Calculated properties

Calculations on Hg2ZnTe3 in No. 44 with Stillinger-Weber (force field) yield a lowest Γ-point phonon frequency excluding acoustic modes (imaginary reported as negative) of 46.69 cm^-1.
Calculations on AgCu2Sn in P21/m with MACE-MPA-0 (machine-learned potential) yield a lowest Γ-point phonon frequency excluding acoustic modes (imaginary reported as negative) of 62.03 cm^-1.
With DFT (PBEsol), we obtain for ordered Sn0.5Ge0.5Se0.5Te0.5 in No. 8 a lowest Γ-point phonon frequency excluding acoustic modes (imaginary reported as negative) of 16.02 cm^-1.
With DFT (PBEsol), we obtain for Ni2AuSn in No. 63 a lowest Γ-point phonon frequency excluding acoustic modes (imaginary reported as negative) of 48.41 cm^-1.
Calculations on ordered Mo0.5W0.5Si2 in No. 129 with DFT (PBE) yield a lowest Γ-point phonon frequency excluding acoustic modes (imaginary reported as negative) of 97.67 cm^-1.
Calculations on NbW2Mo3 in No. 12 with MACE-MPA-0 (machine-learned potential) yield a lowest Γ-point phonon frequency excluding acoustic modes (imaginary reported as negative) of 129.1 cm^-1.
Calculations on BaSrTiO4 in No. 107 with DFT (PBEsol) (remark: doubtful) yield a lowest Γ-point phonon frequency excluding acoustic modes (imaginary reported as negative) of 68.48 cm^-1.
With PET-OMat-S (machine-learned potential), we obtain for Au2Cu3 in No. 12 a lowest Γ-point phonon frequency excluding acoustic modes (imaginary reported as negative) of 65.05 cm^-1.
Calculations on ordered Sc0.4In0.4Al0.2N in No. 44 with SevenNet-0 (machine-learned potential) yield a lowest Γ-point phonon frequency excluding acoustic modes (imaginary reported as negative) of -237.6 cm^-1.
Calculations on ThNi in No. 62 with PET-OMat-S (machine-learned potential) yield a lowest Γ-point phonon frequency excluding acoustic modes (imaginary reported as negative) of 31.48 cm^-1.
Calculations on ordered Ga1.5Al1.5As1.5Sb0.5Bi in No. 8 with PET-OMat-S (machine-learned potential) yield a lowest Γ-point phonon frequency excluding acoustic modes (imaginary reported as negative) of 48.62 cm^-1.
With DFT (PBEsol), we obtain for TaNbN in No. 156 a lowest Γ-point phonon frequency excluding acoustic modes (imaginary reported as negative) of 136.6 cm^-1.